grain boundary diffusion of Re along the Σ5 (310)[001] symmetric tilt grain boundary in fcc Ir by DFT (PBEsol) (remark: the same calculation in r2SCAN missed its lab check; not relaxed in its magnetic state) => segregation energy relative to the most stable site in bulk Ir (negative = favourable) -0.25 eV